[TASK] Pb₃Sn₂HgTe₆ in Pm, #6, Al(Pb) (site 2 of 3), substitution level 1/6: density of electronic states g(E) within roughly 0.4 eV on either side of the Fermi level = 0.196 states/eV per atom
[r²SCAN+SOC] diarsenic pentasulfide (As₂S₅) in Fdd2, #43: calculated largest spacing between adjacent energy levels near the Fermi level = 2.391 eV, calculated gap between the highest occupied and lowest unoccupied levels = 2.391 eV [experiment: As2S5 (amorphous): optical gap = 2.2 eV (optical absorption edge)]
[vdW-DF3-opt1] Ta₂Nb₂Ru in I4/mmm, #139, (110) face, thickness t = 9.0 Å: WF = 4.65 eV
[r²SCAN] Y₂HfN₃ in I4/mmm, #139, (110) face, thickness t = 9.5 Å: average nearest-neighbor distance = 2.252 angstrom, height difference between the highest and lowest nuclei in the film = 7.185 angstrom, minimum interatomic distance = 2.106 angstrom
[optPBE-vdW] Ti₃Fe₈Al in P3m1, #156, Mg(Ti) (next to 1 Al, 12 Fe and 3 Ti), substitution level 1/9 (remark: doubtful): density of electronic states g(E) within roughly 0.4 eV on either side of the Fermi level = 0.981 states/eV per atom, spin polarisation in the vicinity of the Fermi level = 1.17 %, net spin magnetic moment per cell = 34.22 μ_B, maximum local spin moment = 1.781 μ_B
[r²SCAN] CaNiCu₄ in P6̄m2, #187: a = 4.998 angstrom, c-axis lattice parameter = 3.977 angstrom
[HSE12s] SrScPt₂Zn in I4̄m2, #119: calculated bandgap = 0.00 eV
[AM05] UPtGa in P-62m: density of electronic states g(E) within roughly 0.4 eV on either side of the Fermi level = 1.877 states/eV per atom, spin polarisation in the vicinity of the Fermi level = 66.86 %, maximum local spin moment = 1.869 μ_B
[r²SCAN] caesium tellurite (Cs₂TeO₃) in P3, #143, Ga(Te), substitution level 1/6: a = 6.790 angstrom, c-axis lattice parameter = 8.014 angstrom, average of the 3 shortest interatomic distances from the doping site = 1.780 angstrom, relative change in volume per atom = 0.071 %
[PET-OMat-S (machine-learned potential)] PdCu₂Sn₂ in P6̄m2, #187, (112̄0) face, thickness t = 8.8 Å: surface energy = 0.69 J/m²
[MGGAC] LaPtAuAl₂, film with its surfaces parallel to the (100) planes, slab thickness of about 9 Å, surface indexed in the ordered cell: density of electronic states g(E) within roughly 0.2 eV on either side of the Fermi level = 0.583 states/eV per atom
[GGA-PBEsol] Cu₂ZnSiS₃Se in Cm, #8, Ag(Cu), substitution level 1/8: calculated largest spacing between adjacent energy levels near the Fermi level = 0.971 eV, calculated gap between the highest occupied and lowest unoccupied levels = 0.971 eV
[LDA] Hg₂SiTe₄ in I4̄, #82, Ga(Si), substitution level 1/5 (remark: doubtful: it includes the strain energy of another functional's geometry): substitution energy E_sub = -0.21 eV
[r²SCAN] SrAg₂Al₂ in P4/nmm, #129: a = 4.487 angstrom, c-axis lattice parameter = 10.92 angstrom, density ρ = 5.397 g/cm³, average nearest-neighbor distance = 2.799 angstrom, minimum interatomic distance = 2.624 angstrom
[vdW-DF3-opt1] SrPtCuAl5 in Imm2, neutral Al interstitial, 32-atom cell, from the pure elements (remark: doubtful: it includes the strain energy of another functional's geometry): defect formation enthalpy ΔH_f = 1.90 eV
[GGA-PBEsol] Ba₂Au₃ in R3̄m, #166, neutral Vac(Ba), calculated in a cell of 35 atoms: density of electronic states g(E) within roughly 0.4 eV on either side of the Fermi level = 0.480 states/eV per atom
[HSE] BaAu₂AgGa in I4̄m2, #119, (100) face, thickness t = 4.4 Å: density of electronic states g(E) within roughly 0.2 eV on either side of the Fermi level = 0.323 states/eV per atom
[r²SCAN] MgCu₉In₂ in C2/m, #12, neutral In(Cu) (site 3 of 3), calculated in a cell of 36 atoms: mean outward displacement of first-shell atoms from the defect site = 0.115 angstrom, largest displacement of a host atom = 0.216 angstrom
[r²SCAN] Co₂Ni₃Al₂ in C2/m, #12, (001) face, thickness t = 11.2 Å: net magnetic moment μ = 0.62 μB per atom
[PET-MAD-S 1.6 (machine-learned potential)] SrPtZn in P4/nmm, #129 (remark: without LO-TO splitting): highest optical phonon frequency at Γ = 174 cm-1
[HSE] MoVC₂, film with its surfaces parallel to the (101̄0) planes, approximately 10 Å thick, with Si on the outermost C sites: calculated bandgap = 0.00 eV
[GGA-PBEsol] wolframite-type MgWO4 in P2/c, Sc substituting for W, 1 in 4: substitution energy E_sub = 4.12 eV
[LDA] LiAuP₂ in C2/m, #12, Zn(Au), substitution level 1/12: calculated gap between the highest occupied and lowest unoccupied levels = 0.000 eV
[HSE] ordered W₀.₅Mo₀.₅Ge₂, film with its surfaces parallel to the (110) planes, approximately 9 Å thick, with Ti on the outermost Mo sites: WF = 3.98 eV
[r²SCAN+D3(BJ)] K₃BP₂ in C2/c, #15, (110) face, thickness t = 6.2 Å (remark: doubtful: it includes the strain energy of another functional's geometry): surface energy = 0.35 J/m²
[r²SCAN] Y₂Ni₄Ga₃Si in P4̄m2, #115, neutral Ga(Ni) (site 1 of 3), calculated in a cell of 30 atoms: density of electronic states g(E) within roughly 0.4 eV on either side of the Fermi level = 0.541 states/eV per atom
[HSE12] Ir₂CuAl₄ in R3̄m, #166, neutral Vac(Al) (10-fold site), calculated in a cell of 49 atoms: density of electronic states g(E) within roughly 0.4 eV on either side of the Fermi level = 0.169 states/eV per atom
[GGA-PBEsol] Ti₂Al in P6₃/mmc, #194, neutral Vac(Ti) (14-fold site), calculated in a cell of 36 atoms: density of electronic states g(E) within roughly 0.4 eV on either side of the Fermi level = 1.052 states/eV per atom
[HISS] In₃NP₂ in Cmc2₁, #36, (110) face, thickness t = 11.5 Å: calculated bandgap = 1.82 eV
[GGA-PBEsol] TiMo₅IrAg in Pmm2, #25, neutral Vac(Mo) (site 1 of 3), calculated in a cell of 32 atoms: density of electronic states g(E) within roughly 0.4 eV on either side of the Fermi level = 0.993 states/eV per atom
[HSE] Ge₃Te₄ in R3̄m, #166, nanosheet, 1 ML (remark: doubtful: it includes the strain energy of another functional's geometry): enthalpy of formation = 0.00 eV per atom
[HSE] Zr₃TiWSi₃ in P6̄c2, #188, Nb(Ti), substitution level 1/4: density of electronic states g(E) within roughly 0.4 eV on either side of the Fermi level = 0.444 states/eV per atom